Calculated properties

According to r2SCAN+U, BaFeH2P3O11 (P1, triclinic) has an effective mass of holes in a direction inclined at 10° to [10−1] of 4.3 m₀, an effective mass of holes in a direction inclined at 11° to [111] of 12 m₀ and an effective mass of holes in a direction inclined at 8° to [1−11] of 29 m₀.
According to r2SCAN+rVV10, C12H17NO7 (C2, monoclinic) has a hole effective mass along [010] of 36 m₀.
According to r²SCAN, RbK2H3 (Immm) has a hole effective mass along [010] of 1.6 m₀, a c-axis hole effective mass of 1.6 m₀ and an effective mass of holes in the a direction of 1.7 m₀.
At the r2SCAN+rVV10 level, RbTl2CuO2 (Pnnm, orthorhombic) shows a hole effective mass along [010] of 3.5 m₀, a c-axis hole effective mass of 3.6 m₀ and an effective mass of holes in the a direction of 3.6 m₀.